compound, system, theory, remark, "charge transition level above the Ge VBM for +2 → +1, at the fixed geometry of the initial charge state [eV]", Franck-Condon relaxation energy in charge state +1 after the vertical transition from +2 [eV], "charge transition level above the Ge VBM for +1 → +2, at the fixed geometry of the initial charge state [eV]", Franck-Condon relaxation energy in charge state +2 after the vertical transition from +1 [eV], "mass-weighted atomic displacement on charge capture or emission, ΔQ (+2/+1) [amu^½ Å]"
a Ge vacancy near the interface of HfO2 on Ge(001), "4.7 Å into the Ge from interface 1, the upper (001) face of Ge against HfO2, at a site bonded to 4 Ge", HSE06 hybrid DFT, one site in one model; one charge is only metastable; this method missed its lab check, -0.04, 0.30, -0.49, 0.15, 4.4